{"formula": "glassy InGaZnO₄", "case": "16 O atoms (those within 4 Å of the defect) at an O vacancy holding one H (charge -1; as H on metal; the missing O was bonded to 1 In and 2 Ga; nearest metals Ga at 1.5 Å, Zn at 1.6 Å, Zn at 2.3 Å, Ga at 2.5 Å and Ga at 3.0 Å)", "xc": "r²SCAN", "remark": "not checked against measurements; a learned potential made the glass; metals trap two of the electrons, and in HSE06 such forms are almost never as stable as charge +1; without the cell's charged background, about 0.2 eV higher per unit of positive charge", "average initial-state O 1s core-level binding energy shift relative to the same atoms in the defect-free structure [eV]": 0.04}
{"formula": "amorphous In-Ga-Zn oxide (In:Ga:Zn = 1:3:2)", "case": "11 O atoms (those within 4 Å of the defect) at an O vacancy holding one H (charge +1; as H on metal; the missing O was bonded to 2 Ga and 1 Zn; nearest metals Ga at 1.9 Å, Zn at 1.9 Å, Ga at 2.4 Å, Ga at 3.7 Å and Zn at 3.9 Å)", "xc": "r²SCAN", "remark": "not checked against measurements; a learned potential made the glass; without the cell's charged background, about 0.2 eV higher per unit of positive charge", "average initial-state O 1s core-level binding energy shift relative to the same atoms in the defect-free structure [eV]": 0.30}
{"formula": "a-In–Ga–Zn–O with cation ratio In:Ga:Zn = 2:1:1", "case": "12 non-hydroxyl O atoms (those within 4 Å of the defect) at interstitial H (charge -1; as a hydroxyl; nearest metals Zn at 2.5 Å, Zn at 2.6 Å, In at 2.6 Å, In at 2.8 Å and Ga at 2.8 Å)", "xc": "r²SCAN", "remark": "not checked against measurements; a learned potential made the glass; metals trap two of the electrons, and in HSE06 such forms are almost never as stable as charge +1; includes a lasting rearrangement of the glass; without the cell's charged background, about 0.2 eV higher per unit of positive charge", "average initial-state O 1s core-level binding energy shift relative to the same atoms in the defect-free structure [eV]": 0.07}